Computed values

Formula; Space group; Case; Functional; Remark; Result
Li5MgAlSi; R3m; -; r2SCAN; -; net magnetic moment μ 0.00 Bohr magnetons per atom
Sr3Bi2O; Cmcm; -; r2SCAN+rVV10; -; V/N 30.6 Å³ per atom
NiW2O6; P42/mnm; -; r2SCAN+U; -; calculated VBM–CBM gap 1.53 eV
Mn3Te; Cmcm; -; r2SCAN; the magnetic order is undecided; net magnetic moment μ 0.70 Bohr magnetons per atom
ScZrN2; P4/mmm; spin-orbit: if heavy; r2SCAN; -; "minimum eigenvalue of the electron-phonon resistivity tensor ρe-ph at room temperature 15.99 uOhm cm; electrical resistivity anisotropy ratio (max/min) 1.39; ρph(77 K) from Ziman's formula (r2SCAN, with any SOC correction) 1.34 uOhm cm; (1/ρ)(dρ/dT) of the phonon-limited resistivity at room temperature in r2SCAN with any SOC correction 0.448 % per K; Drude momentum relaxation time of electrons at room temperature in r2SCAN, with any spin-orbit coupling correction included 7.8 fs; unscreened free-carrier plasma energy (r2SCAN meta-GGA, any SOC correction included) 5.95 eV"
TaNb2Sn; P4/mmm; -; r2SCAN; -; heat of formation -0.13 eV per atom
RbBaYWO6; F-43m; -; r2SCAN; -; bulk modulus 146 GPa
Ga12O17(OH); Cm; -; r2SCAN; -; V/N 10.4 Å³ per atom